When the gas-phase electron-impact dissociative ionization TiCl$_3$(OH) + e⁻ → Cl⁺ + TiCl$_2$(OH) + 2e⁻ is calculated with ωB97M-V//ωB97X-D3(BJ) (remark: not checked against measurements), the thermochemical threshold at 0 K is 16.69 eV.